Computed values

1. cubic perovskite cesium magnesium fluoride, input structure in space group P4/mbm: PET-MAD-S 1.6 (machine-learned potential) enthalpy of formation -3.48 eV atom⁻¹
2. N3 O1 Ti4 [Cmmm, orthorhombic]: HSE06 enthalpy of formation -2.03 eV atom⁻¹
3. Ba1 Cu1 Zn2 [R3m, rhombohedral]: r2SCAN enthalpy of formation -0.19 eV atom⁻¹
4. NaLi3Nb4O12 [Im-3m]: r²SCAN+rVV10 enthalpy of formation -2.72 eV atom⁻¹
5. Hf4 N3 [C2/m, monoclinic]: r2SCAN (remark: doubtful: two programs disagree under PBEsol) enthalpy of formation -1.65 eV atom⁻¹
6. A15 Cr$_3$Ru: PBEsol enthalpy of formation 0.08 eV atom⁻¹
7. Ag1 Cu1 Mg1 Se2 Si1 Te2 [C2, monoclinic]: PET-OMat-S (machine-learned potential) enthalpy of formation -0.38 eV atom⁻¹
8. lanthanum yttrium oxide [P2/c, monoclinic]: SevenNet-0 (machine-learned potential) enthalpy of formation -3.48 eV atom⁻¹
9. Au1 Co1 Ge1 Mn1 [F$\bar{4}$3m, cubic]: MACE-MPA-0 (machine-learned potential) enthalpy of formation 0.11 eV atom⁻¹
10. Au1 In4 Pd2 [C2/m, monoclinic]: vdW-DF3-opt2 enthalpy of formation -0.33 eV atom⁻¹
11. Cd1 Cu2 Y2 [Immm, orthorhombic]: r2SCAN (remark: doubtful: it includes the strain energy of another functional's geometry) enthalpy of formation -0.29 eV atom⁻¹
12. Sc4CGa2 [I4/mmm]: AM05 (remark: doubtful: it includes the strain energy of another functional's geometry) enthalpy of formation -0.52 eV atom⁻¹